{"formula": "MoSi", "sg": "P213", "xc": "GGA-PBE", "cell volume per atom [Å3/atom]": 14.6}
{"formula": "YInN2", "sg": "P4/mmm", "xc": "GGA-PBE", "cell volume per atom [Å3/atom]": 13.9}